rev-vdW-DF2 run on Ni(CH2CHCH) adsorbed on Al/Ni-terminated NiAl(110) precovered with 6.4 Al(CH3) per nm², 0.94 nm² cell (remark: the layer rearranges into a higher form than its reference, and a lower one may exist; an adsorbed state may be short-lived) finished: shortest Ni(adsorbate)–Ni(surface) bond length = 2.41 Å, shortest Ni-Al distance (adsorbate Ni, surface Al) = 2.52 Å, shortest C-Ni distance (adsorbate C, surface Ni) = 2.07 Å, shortest C-Al distance (adsorbate C, surface Al) = 2.09 Å, longest intra-adsorbate Ni-C bond length = 2.26 Å, longest intra-adsorbate C-H bond length = 1.10 Å